Computed values

silicon-I, sulfur–vacancy complex (S_Si–V_Si), charge +1, spin 1/2, about Cs symmetry, nucleus: S with 3 Si at 2.31 to 2.32 Å, part of the defect, 4.03 Å from the atom with the most spin / DD-PBE0 on HSE06 geometries (remark: rough, as it's sensitive to the k-mesh; the isotropic part lacks core polarization) / ³³S Fermi contact hyperfine coupling: 2.63 MHz / dipolar part T of the ³³S hyperfine tensor (A∥ = A_iso + 2T): 0.32 MHz
unsupported 6-cation-layer (100) slab cleaved from ferroelectric o-ZrO2 (Pca21), polar axis c, 1×2 cell, bare, doped with 1 Ti for Zr per 51 Å² cell, dopants in the second cation layer / LDA on r2SCAN+rVV10 geometries (remark: not checked against measurements; the doped film is only metastable) / solution energy relative to rutile TiO2 and monoclinic ZrO2: 0.107 eV per Ti / doping-induced shift of the dopant-side vacuum level relative to the far-side vacuum level: -0.02 eV
a-InGaZnO4 at a low density of 5.24 g/cm³, Ga atom (bonded to 4 O; 3.98 Å from the defect) at an O vacancy (charge +2; the missing O was bonded to 1 In, 1 Ga and 1 Zn; nearest metals In at 2.5 Å, Zn at 2.7 Å, Ga at 2.8 Å, Zn at 3.0 Å and In at 3.1 Å) / r2SCAN (remark: such values missed their lab check; a learned potential made the glass) / ⁷¹Ga quadrupole coupling C_Q (eQV_zz/h): -17.6 MHz / asymmetry parameter η of the electric field gradient tensor: 0.78
neutral Co atom interacting with a neutral As atom in vacuum, lowest electronic state found, spin-unrestricted / scalar-relativistic MP2 (remark: unlike r2SCAN's) / net unpaired electron count at an internuclear distance of 0.25 Å: 0.00 / net unpaired electron count at an internuclear distance of 0.9 Å: 4 / net unpaired electron count at an internuclear distance of 1.2 Å: 0.00 / net unpaired electron count at an internuclear distance of 1.6 Å: 0.00 / net unpaired electron count at an internuclear distance of 1.8 Å: 0.00
dissociation of gas-phase PdOBr⁺ into PdBr⁺ and O / ωB97M-V//ωB97X-D3(BJ) (remark: not checked against measurements; unsure, as CCSD(T) disagrees; a ground state's spin is unsure; spin-contaminated) / D(0 K): 1.53 eV
amorphous SiO2 with 4.1 OH per nm², reaction MoF6 → MoF5* + F* at a full inhibitor layer of trimethoxy(propyl)silane (bound by Si(nPr)(OMe)3 + H* → SiC5H13O2* + CH4O; 2.8 per nm²), less one molecule per cell,, 1.45 nm² cell, gas at 10 Pa / transition-state theory on r2SCAN+rVV10 (remark: not checked against measurements; a product has no bond to the surface, and might desorb; an unconfirmed saddle; one patch of a glass that a learned potential made; the product can fall back, so it assumes a further step that takes 1 s; the slab has a lower form; with estimated vibrations) / lg(r_net / s⁻¹) per site, competing pathways excluded, T = 250 °C: -2.5 / lg(r_net / s⁻¹) per site, competing pathways excluded, T = 400 °C: -4.0 / lg(r_net / s⁻¹) per site, competing pathways excluded, T = 550 °C: -5.7
vacuum-separated HfO2 (101) slab containing 6 cation planes and constructed from the tetragonal structure (space group P42/nmc), indexed on a 3.6 × 3.6 × 5.2 Å cell, 1×2 cell, bare, doped with 2 Al for Hf and 1 O vacancy per 89 Å² cell, dopants in the second cation layer / one-shot HSE06 on r2SCAN+rVV10 orbitals and geometries (remark: not checked against measurements; the doped film is only metastable; the k-mesh can miss a band edge) / ionisation energy at the face closer to the dopants: 7.20 eV / ionization energy at the surface far from the dopants: 8.00 eV / electron affinity of the surface near the dopants: 1.57 eV / EEA at the face opposite the dopant side: 2.37 eV / calculated band gap (counting any surface states): 5.6 eV
the gas-phase dissociative electron attachment e⁻ + HfF2(OH)2 → HfF2(OH)⁻ + OH / ωB97M-V//ωB97X-D3(BJ) (remark: not checked against measurements) / thermochemical threshold Eth(0 K): 4.82 eV
4H-silicon carbide, yttrium replacing carbon, 4H polytype, quasi-cubic (k) C site, charge +3, Y relaxed off the site, like an interstitial beside a vacancy, no free-carrier scattering, 1e20 defects/cm³ / r2SCAN + T-matrix and Boltzmann transport (remark: this method missed its lab check on dopants that give free carriers) / average inverse relaxation time for phonon-defect scattering at 2 THz (mass term only): 0.64 ns⁻¹ / average inverse relaxation time for phonon-defect scattering at 3 THz (mass term only): 4.4 ns⁻¹ / average inverse relaxation time for phonon-defect scattering at 4 THz (mass term only): 24 ns⁻¹ / average inverse relaxation time for phonon-defect scattering at 6 THz (mass term only): 340 ns⁻¹ / average inverse relaxation time for phonon-defect scattering at 8 THz (mass term only): 100 ns⁻¹ / average inverse relaxation time for phonon-defect scattering at 12 THz (mass term only): 70 ns⁻¹
vacuum-separated HfO2 (101) slab containing 6 cation planes and constructed from the tetragonal structure (space group P42/nmc), indexed on a 3.6 × 3.6 × 5.2 Å cell, bare, doped with 1 Ta for Hf and 1 N for O per 45 Å² cell, dopants in the second cation layer / r2SCAN+rVV10 (remark: not checked against measurements; includes the doped film's leaving its phase) / shortest tantalum–nitrogen distance: 2.01 Å / mean change of the bond vectors well away from the dopants: 0.49 Å
In-Ga-Zn oxide (amorphous, 2:1:1 metal atomic ratio), O atom (bonded to 2 Ga and 2 Zn at 1.91 to 2.13 Å), defect-free, quenched sample 2 / r2SCAN (remark: such values missed their lab check; a learned potential made the glass; the sign means little, as η is near 1) / ¹⁷O quadrupole coupling C_Q (eQV_zz/h): -2.50 MHz / asymmetry parameter η of the electric field gradient tensor: 0.93
La,Ti-codoped t-ZrO2 (P42/nmc) with 6.25% La and 3.12% Ti on the cation sublattice and 1.56% of O sites vacant for charge compensation, stress-free, one quasi-random Zr29La2TiO63 cell / r2SCAN+rVV10 (remark: not checked against measurements) / average ion-clamped dielectric constant ε∞: 5.08
gas-phase dissociation Ge2⁻ → Ge⁻ + Ge, parent molecule: digermanium / ωB97M-V//ωB97X-D3(BJ) (remark: not checked against measurements; an atom's spin-orbit lowering may be too small) / D(0 K): 3.26 eV
interstitial H in a non-crystalline In-Ga-Zn mixed oxide (In:Ga:Zn = 1:1:4 by moles of metal), mean over sites / r2SCAN (remark: a learned potential made the glass; not checked against measurements; some of its traps are shallow in r2SCAN, and may ionise in a larger cell) / energy change from the hydride to a hydroxyl with two neighboring trapped electrons at charge -1: -0.37 eV
exchange reaction MoF5(g) + Zn(C2H5)2(g) → Mo(C2H5)F4(g) + Zn(C2H5)F(g) / ωB97X-D3(BJ) / r_Mo–C (new bond in product 1): 2.06 Å / Mayer's bond order for the new molybdenum-carbon bond in the first-listed product: 1.12 / Mo Hirshfeld charge (first product): 0.94 e / Zn-F distance (new bond, second product): 1.76 Å / BO_Mayer(Zn–F) of the new bond in product 2: 0.79 / Hirshfeld atomic charge of Zn in the second reaction product: 0.56 e
bond scission of adsorbed SiHI2 that gives SiHI* and I* on copper (111) / harmonic transition-state theory on r2SCAN+rVV10//rev-vdW-DF2 (remark: the same calculation in rev-vdW-DF2 missed its lab check on barriers; no saddle, as the path falls straight to the products; a reactant or product has no intact minimum) / log₁₀(k_−1/s⁻¹), reverse step, per site with θ = 1 for each reacting adsorbate, T = 300 °C: 10.8
Ga-Zn-O in the amorphous phase (Ga:Zn at. ratio 1:2), Zn atom (with a share of the trapped electrons; neighbours O at 1.95, 1.99 and 2.17 Å; nearest metal Zn at 2.49 Å; 1.84 Å from the defect) at an O vacancy (charge 0; the missing O was bonded to 4 Zn; nearest metals Zn at 1.5 Å, Zn at 1.5 Å, Zn at 1.8 Å, Ga at 2.9 Å and Zn at 3.0 Å) / r2SCAN (remark: such values missed their lab check; a learned potential made the glass) / QCC C_Q for Zn-67: 21.7 MHz / asymmetry parameter η of the electric field gradient tensor: 0.24
an isolated pair of neutral Ni and Hg atoms, lowest electronic state found, spin-unrestricted / scalar-relativistic r2SCAN / expectation value of the S² operator with the atoms 2.4 Å apart: 2.01
electron-induced cleavage of a free InF(OH) molecule into neutral InF, the OH⁺ fragment ion and 2 outgoing electrons / B2GP-PLYP-D3(BJ)//ωB97X-D3(BJ) (remark: not checked against measurements) / thermochemical threshold Eth(0 K): 14.36 eV
gas-phase reaction CH2CCHC(CH2)OH → CH2CCHCCH + H2O / PBE0-D3(BJ) / magnitude of the imaginary vibrational wavenumber at the saddle point: 594 cm^-1 / C-H separation at the saddle point for the dissociating bond: 1.638 Å / C-O separation at the saddle point for the dissociating bond: 1.458 Å / r(O···H) of the newly forming bond in the transition structure: 1.159 Å
freestanding (-101)-oriented monoclinic Hf0.5Zr0.5O2 (P21/c) thin film with a thickness of 8 cation layers, Hf and Zr in alternate planes, at -3% biaxial strain, bare / r2SCAN+rVV10 (remark: not checked against measurements) / average bond length d_avg of surface O coordinated to 2 metal atoms: 2.01 Å / mean Bader charge of 2-coordinate oxygen at the surface: -1.25 e / average bond length d_avg of surface O coordinated to 3 metal atoms: 2.10 Å / mean Bader charge of 3-coordinate oxygen at the surface: -1.32 e
h-BN-like layered hexagonal ZnO (layers held flat), clamped to the wurtzite phase's (0001) plane at +2% biaxial strain / r2SCAN+rVV10 (remark: not checked against measurements) / lattice parameter a: 3.290 Å / c-axis lattice parameter: 4.678 Å
gaseous SiH3(NSi2H6), name: trisilylamine (TSA) / ωB97X-D3(BJ) / Hirshfeld charge of the central Si atom: 0.37 e / Hirshfeld charge of each terminal hydrogen attached directly to the central silicon: -0.07 e / Hirshfeld charge on the disilylamido ligand: -0.15 e
a single Mo adatom on Mo(110) with Ge in a quarter of its top layer / r2SCAN+rVV10 (remark: this method missed its lab check on metal adatoms; the added element's arrangement is assumed) / adatom adsorption energy, E_ads = E(slab+atom) − E(slab) − E(atom): -4.059 eV
V_O near the m-HfO2(001)/a-SiO2 interface, 0.8 Å into the monoclinic HfO2 from interface 2, total charge +1, reaction: H in the O vacancy → the vacancy + H on a nearby anion / r2SCAN (remark: one path at one site in one model; only H's modes are counted; not checked against measurements) / zero-point energy of the transition state minus that of the reactant state, with hydrogen: -0.060 eV / change in forward barrier height due to zero-point energy, deuterated: -0.042 eV / ZPE correction to the reverse activation energy (H): -0.168 eV / zero-point correction to the reverse barrier with deuterium: -0.119 eV / zero-point energy contribution to ΔE of reaction, with hydrogen: 0.108 eV / reaction ZPE change, products minus reactants, with D: 0.076 eV
CCl2 + Br⁻ channel of DEA to gaseous CCl2Br / r2SCAN-D4//ωB97X-D3(BJ) (remark: not checked against measurements) / thermochemical threshold Eth(0 K): -0.88 eV
adsorbed IrCl on the Si-terminated (011) facet of IrSi (axes chosen so that b < a < c) / rev-vdW-DF2 / d_min(Ir–Si), adsorbate Ir to surface Si: 2.25 Å / nearest-neighbor distance from adsorbate Ir to surface Ir: 2.64 Å / Ir-Cl bond length of the adsorbed species: 2.28 Å
amorphous HfO2 with 6.7×10¹⁴ OH/cm², reaction C4H10O3P* + H* → BuPO3H2 at a full inhibitor layer of butylphosphonic acid (bound by BuPO3H2 + OH* → PC4H10O3* + H2O; 3.3 per nm²), 1.19 nm² cell / HSE06-D3(BJ)//r2SCAN+rVV10 (remark: r2SCAN+rVV10 missed its lab check on layers' densities and losses; an unconfirmed saddle; one patch of a glass that a learned potential made; other bonds change too) / activation energy Ea: 0.81 eV
La- and F-doped o-ZrO2 (Pca2₁), La on 6.25% of cation sites and F on 3.12% of anion sites, stress-free, one quasi-random Zr30La2O62F2 cell / r2SCAN+rVV10 / tr(ε^S)/3 (static, relative): 25.8 / clamped static relative permittivity along a (long axis): 21.5 / static dielectric tensor component ε22 at constant strain: 27.5 / static dielectric tensor component ε33 at fixed strain, with 3 along the polar axis c: 28.5
TiH2(SH) + H⁺ + 2e⁻ channel in the electron ionization of gas-phase TiH3(SH) / B2GP-PLYP-D3(BJ)//ωB97X-D3(BJ) (remark: not checked against measurements) / thermochemical threshold Eth(0 K): 15.89 eV
Ge4Se3S (P-1), interstitial Al, an ordered alloy, with the pure elements as reservoirs / r2SCAN+rVV10 with HSE06 band edges (remark: a lower state may be missing; not checked against measurements) / energy of defect formation with the Fermi level at the gap centre: 0.57 eV / most stable charge state with the Fermi level at midgap: 1 e
C-type yttria, nickel replacing yttrium, in its lowest form at each charge / r2SCAN (remark: not checked against measurements) / (0/-) charge transition level above the VBM: 1.17 eV / ∂(ε(0/-1) − E_VBM)/∂P: 38 meV/GPa / d(EC − ET)/dp, 0/-1 level: -10 meV/GPa